Simulation summary

[r2SCAN meta-GGA] S substituting for Si at the coincidence interface of tetragonal WSi2(110) with Ti-terminated TiN(111), areal solute density 1/0.71 nm⁻², commensurate 4:9 surface cells, θ = 0.2°, ε(TiN) = 1.2%, 0.4% (remark: this method missed its lab check; an idealized interface, with no sites tried inside the TiN; the conductor would break within itself first): Rice-Wang change in the work of separation per solute atom (negative if embrittling) (solute on the WSi2 fracture surface) = -1.50 eV, change in the work of separation per area (solute on the WSi2 fracture surface) = -0.34 J/m²
[RPBE] carbon at the coincidence-lattice interface between Mo(110) and the Si-terminated (111) face of cubic 3C-SiC, areal solute density 1/0.84 nm⁻², commensurate 6:5 surface cells, θ = 19.5°, ε(SiC) = 2.3%, 0.2% (remark: the same calculation in r2SCAN missed its lab check; an idealized interface, with no sites tried inside the SiC): Rice-Wang change in the work of separation per solute atom (negative if embrittling) (solute on the Mo fracture surface) = -0.21 eV
[DFT (PBEsol)] Sn at the Cu(111)/TaN(0001) coincidence interface with Ta-terminated WC-type TaN, areal solute density 1/0.66 nm⁻², commensurate 4:3 surface cells, θ = 30°, ε(TaN) = -0.6%, -0.6% (remark: the same calculation in r2SCAN missed its lab check; an idealized interface, with no sites tried inside the TaN; the conductor would break within itself first): Rice-Wang change in the work of separation per solute atom (negative if embrittling) (solute on the Cu fracture surface) = -1.37 eV
[r2SCAN meta-GGA] P substituting for Ru at the RuAl(110)/Ti-terminated TiN(111) coincidence interface, areal solute density 1/1.64 nm⁻², commensurate 13:21 surface cells, θ = 11.3°, ε(TiN) = 1.7%, -1.2% (remark: this method missed its lab check; an idealized interface, with no sites tried inside the TiN; a lower, rearranged form isn't counted; the conductor would break within itself first): Rice-Wang change in the work of separation per solute atom (negative if embrittling) (solute on the TiN fracture surface) = -1.94 eV, change in the work of separation per area (solute on the TiN fracture surface) = -0.19 J/m²
[r2SCAN meta-GGA] substitutional P on the Ru site at the Σ3 (111)[1-10] symmetric tilt grain boundary of CsCl-type RuAl, solute concentration at the boundary of 1 atom/0.62 nm² (remark: not checked against measurements; the fracture surfaces are metastable): Rice-Wang change in the work of separation per solute atom (negative if embrittling) (solute at its most stable site on either fracture surface) = -1.55 eV, change in the work of separation per area (solute at its most stable site on either fracture surface) = -0.40 J/m², free-surface segregation energy from a substitutional site in bulk RuAl (negative if bound) (solute at its most stable site on either fracture surface) = -3.34 eV
[r2SCAN meta-GGA] interstitial B segregated to the (112)[1-10] STGB of the θ phase CuAl2, solute concentration at the boundary of 1 atom/0.83 nm² (remark: not checked against measurements; the fracture surfaces are metastable): Rice-Wang change in the work of separation per solute atom (negative if embrittling) (solute at its most stable site on either fracture surface) = -0.45 eV, change in the work of separation per area (solute at its most stable site on either fracture surface) = -0.09 J/m², free-surface segregation energy from an interstitial site in bulk CuAl2 (negative if bound) (solute at its most stable site on either fracture surface) = -0.45 eV
[r2SCAN meta-GGA] C substituting for Si at the coincidence interface of tetragonal MoSi2(110) with β-Si3N4(0001), areal solute density 1/0.53 nm⁻², commensurate 3:1 surface cells, θ = 29.9°, ε(Si3N4) = 3.1%, 2.8% (remark: this method missed its lab check; an idealized interface, with no sites tried inside the Si3N4; the fracture surfaces are metastable): Rice-Wang change in the work of separation per solute atom (negative if embrittling) (solute on the MoSi2 fracture surface) = 0.99 eV, change in the work of separation per area (solute on the MoSi2 fracture surface) = 0.30 J/m²
[RPBE] Cl substituting for Al at the coincidence interface of Al3Sc(111) with Si-terminated 3C-SiC(111), areal solute density 1/1.16 nm⁻², commensurate 4:13 surface cells, θ = 13.9°, ε(SiC) = 4.1%, 4.1% (remark: the same calculation in r2SCAN missed its lab check; an idealized interface, with no sites tried inside the SiC; the conductor would break within itself first; includes a transfer of charge that parted faces wouldn't have): Rice-Wang change in the work of separation per solute atom (negative if embrittling) (solute on the SiC fracture surface) = -1.96 eV
[DFT (PBEsol)] Cl at the fcc Ir Σ7 (321)[-111] symmetric tilt GB, solute concentration at the boundary of 1 atom/0.83 nm² (remark: only its sign in r2SCAN was checked against measurements): Rice-Wang change in the work of separation per solute atom (negative if embrittling) (solute at its most stable site on either fracture surface) = -4.49 eV
[DFT (PBEsol)] F atom in an interstitial site at the Σ5 (210) symmetric tilt grain boundary with tilt axis [001] in L12 Al3Sc, solute concentration at the boundary of 1 atom/1.12 nm² (remark: not checked against measurements): Rice-Wang change in the work of separation per solute atom (negative if embrittling) (solute left where the cleavage finds it) = -0.66 eV
[DFT (PBEsol)] hydrogen segregated at the Ir(111)∥TiN(001) coincidence interface, areal solute density 1/1.02 nm⁻², commensurate 16:11 surface cells, θ = 4.3°, ε(TiN) = 3.6%, 0.3% (remark: the same calculation in r2SCAN missed its lab check; an idealized interface, with no sites tried inside the TiN): Rice-Wang change in the work of separation per solute atom (negative if embrittling) (solute on the TiN fracture surface) = 0.38 eV
[r2SCAN+rVV10] H at the Ru(0001)/bilayer graphene coincidence interface, one solute atom in 0.82 nm², cells matched 13:16 at the surfaces, in-plane twist 13.9°, graphene strains -1% and -1% (remark: the same calculation in r2SCAN missed its lab check; an idealized interface, with no sites tried inside the graphene): Rice-Wang change in the work of separation per solute atom (negative if embrittling) (solute on the Ru fracture surface) = -0.48 eV, change in the work of separation per area (solute on the Ru fracture surface) = -0.09 J/m²
[RPBE] interstitial N at the coincidence interface of Si-terminated CoSi2(111) with β-Si3N4(0001), areal solute density 1/0.49 nm⁻², commensurate 4:1 surface cells, θ = 0°, ε(Si3N4) = -1.2%, -1.2% (remark: the same calculation in r2SCAN missed its lab check; an idealized interface, with no sites tried inside the Si3N4; the fracture surfaces are metastable; includes a transfer of charge that parted faces wouldn't have): Rice-Wang change in the work of separation per solute atom (negative if embrittling) (solute on the Si3N4 fracture surface) = 0.69 eV
[RPBE] Si at the Ru/TiN coincidence phase boundary, (0001) plane of Ru against the Ti-terminated (111) plane of TiN, areal solute density 1/1.01 nm⁻², commensurate 16:13 surface cells, θ = 13.9°, ε(TiN) = 0.3%, 0.3% (remark: the same calculation in r2SCAN missed its lab check; an idealized interface, with no sites tried inside the TiN; the conductor would break within itself first): Rice-Wang change in the work of separation per solute atom (negative if embrittling) (solute on the TiN fracture surface) = 0.57 eV
[DFT (PBEsol)] S at the coincidence interface of Rh(111) with N-terminated TiN(111), one solute atom per 1.00 nm², matched at 16:13 surface cells, rotated by 13.9°, TiN strained by -0.4% and -0.4% (remark: the same calculation in r2SCAN missed its lab check; an idealized interface, with no sites tried inside the TiN): Rice-Wang change in the work of separation per solute atom (negative if embrittling) (solute on the TiN fracture surface) = -0.30 eV
[DFT (PBEsol)] S at the Σ5 (210)[001] symmetric tilt grain boundary in fcc Cu, one solute atom per 0.86 nm² (remark: only its sign in r2SCAN was checked against measurements): Rice-Wang change in the work of separation per solute atom (negative if embrittling) (solute at its most stable site on either fracture surface) = -1.37 eV
[r2SCAN meta-GGA] interfacial Si in the Cu(111)/N-TiN(111) coincidence interface (N-terminated TiN), areal solute density 1/0.66 nm⁻², commensurate 4:3 surface cells, θ = 30°, ε(TiN) = -2.4%, -2.4% (remark: this method missed its lab check; an idealized interface, with no sites tried inside the TiN): Rice-Wang change in the work of separation per solute atom (negative if embrittling) (solute on the Cu fracture surface) = -0.19 eV, change in the work of separation per area (solute on the Cu fracture surface) = -0.05 J/m²
[r2SCAN meta-GGA] W at the Σ5 (001) twist grain boundary in bcc Mo, one solute atom per 0.99 nm² (remark: only its sign was checked against measurements): Rice-Wang change in the work of separation per solute atom (negative if embrittling) (solute at its most stable site on either fracture surface) = -0.02 eV, change in the work of separation per area (solute at its most stable site on either fracture surface) = 0.00 J/m²
[r2SCAN meta-GGA] O solute at the (11-21)[1-100] symmetrical tilt grain boundary in hcp Ru, solute concentration at the boundary of 1 atom/0.84 nm² (remark: only its sign was checked against measurements; the host has moments that may be an artifact): Rice-Wang change in the work of separation per solute atom (negative if embrittling) (solute left where the cleavage finds it) = -3.62 eV, change in the work of separation per area (solute left where the cleavage finds it) = -0.69 J/m²
[r2SCAN meta-GGA] F interstitial at the (101) twin boundary in MnP-type NiSi, solute concentration at the boundary of 1 atom/1.01 nm² (remark: not checked against measurements; the fracture surfaces are metastable): Rice-Wang change in the work of separation per solute atom (negative if embrittling) (solute left where the cleavage finds it) = -2.58 eV, change in the work of separation per area (solute left where the cleavage finds it) = -0.41 J/m², free-surface segregation energy from an interstitial site in bulk NiSi (negative if bound) (solute left where the cleavage finds it) = -4.57 eV
[DFT (PBEsol)] S substituting for Mo at the coincidence interface of tetragonal MoSi2(110) with Ti-terminated TiN(111), one solute atom per 0.71 nm², matched at 4:9 surface cells, rotated by 0.1°, TiN strained by 0.9% and 0.6% (remark: the same calculation in r2SCAN missed its lab check; an idealized interface, with no sites tried inside the TiN; the conductor would break within itself first): Rice-Wang change in the work of separation per solute atom (negative if embrittling) (solute on the TiN fracture surface) = -3.83 eV
[r2SCAN meta-GGA] MoSi2 (C11b), (112)[1-10] symmetric tilt GB, W on Mo site, solute concentration at the boundary of 1 atom/0.82 nm² (remark: not checked against measurements): Rice-Wang change in the work of separation per solute atom (negative if embrittling) (solute left where the cleavage finds it) = 0.10 eV, change in the work of separation per area (solute left where the cleavage finds it) = 0.02 J/m², free-surface segregation energy from a substitutional site in bulk MoSi2 (negative if bound) (solute left where the cleavage finds it) = 0.08 eV
[r2SCAN meta-GGA] interstitial B at the Σ3 (111)[1-10] symmetric tilt grain boundary in CsCl-type NiAl, one solute atom per 0.57 nm² (remark: not checked against measurements): Rice-Wang change in the work of separation per solute atom (negative if embrittling) (solute at its most stable site on either fracture surface) = -1.09 eV, change in the work of separation per area (solute at its most stable site on either fracture surface) = -0.31 J/m², free-surface segregation energy from an interstitial site in bulk NiAl (negative if bound) (solute at its most stable site on either fracture surface) = -2.60 eV
[DFT (PBEsol)] Cl substituting for Ni at the metastable form of the coincidence interface of NiAl(110) with N-terminated wurtzite AlN(000-1), areal solute density 1/0.93 nm⁻², commensurate 8:11 surface cells, θ = 12.4°, ε(AlN) = 3.7%, -2.7% (remark: the same calculation in r2SCAN missed its lab check; an idealized interface, with no sites tried inside the AlN; the clean interface may be only metastable; the conductor would break within itself first; the fracture surfaces are metastable): Rice-Wang change in the work of separation per solute atom (negative if embrittling) (solute on the NiAl fracture surface) = -2.63 eV